Calculated properties

At the PBE level, SnGe [P63/mmc] shows a density of states at the Fermi level of 0.465 states/eV per atom, a shear modulus (Hill average) of 12.96 GPa, a Young's modulus (Hill average) of 35.63 GPa and an energy relative to the C2/m structure of 43.40 meV/atom.
At the LDA level, the manganese bismuth arsenide Mn4Bi3As [P-6m2] shows a density of states at the Fermi level of 0.523 states/eV per atom, a spin polarisation near the Fermi level of 4.10 % and a largest spin moment on one atom of 3.893 μB.
According to r2SCAN, ZrSiGe2 [P3m1] has a density of states at the Fermi level of 0.122 states/eV per atom.
According to PBE, intermetallic MgCoAu [Amm2] has a density of states at the Fermi level of 0.692 states/eV per atom, a spin polarisation near the Fermi level of -50.17 % and a largest spin moment on one atom of 1.629 μB.
According to PBE, the palladium nickel silicide PdNiSi2 [Pmn2_1] (+2% biaxial strain in the (010) plane) has a density of states at the Fermi level of 0.297 states/eV per atom and a mean in-plane stress, positive in tension of 4.796 GPa.
At the LDA level, α-ditantalum carbide (+2.4% biaxial strain in the (0001) plane) shows a density of states at the Fermi level of 0.242 states/eV per atom, a mean Fermi velocity of 3.923 10⁵ m/s, an energy relative to the unstrained cell of 27.90 meV/atom and a mean in-plane stress, positive in tension of 13.38 GPa.
According to PBEsol, the cobalt ruthenium silicide CoRuSi4 [P4/mmm] has a density of states at the Fermi level of 0.413 states/eV per atom.
At the rev-vdW-DF2 level, ordered Sn0.5Ge0.5Te [Pmn2_1] (at 2 GPa) shows a density of states at the Fermi level of 0.065 states/eV per atom.
At the LDA level, TiMoAl6 [P4/mmm] (+2% uniaxial strain along [001], other dimensions held) shows a density of states at the Fermi level of 0.393 states/eV per atom and a uniaxial stress, positive in tension of 5.230 GPa.
At the PBEsol level, CSi3 [R3m] shows a density of states at the Fermi level of 0.214 states/eV per atom and a mean Fermi velocity of 8.109 10⁵ m/s.
According to r2SCAN+D3(BJ), SnSb2O4 [R-3m] (at 0.5 GPa) has a density of states at the Fermi level of 0.164 states/eV per atom.
According to PBE+D4, the lithium gold selenide LiAuSe2 [C2/c] has a density of states at the Fermi level of 0.172 states/eV per atom.
At the revPBE level, ordered Ge0.375Sn0.375Si0.25 [Cm] (at 1.5 GPa) shows a density of states at the Fermi level of 0.029 states/eV per atom.
According to PBE, intermetallic MgScAgTl [F-43m] has a density of states at the Fermi level of 0.402 states/eV per atom, a mean Fermi velocity of 6.606 10⁵ m/s, a shear modulus (Hill average) of 27.04 GPa, a Young's modulus (Hill average) of 71.07 GPa, an elastic constant C11 of 81.56 GPa and an elastic constant C12 of 54.85 GPa.
At the LDA level, AIS [P3m1] shows a density of states at the Fermi level of 0.217 states/eV per atom and a mean Fermi velocity of 2.143 10⁵ m/s.
At the PBEsol level, the nickel molybdenum phosphide NiMoP [P-62m] shows a density of states at the Fermi level of 0.916 states/eV per atom.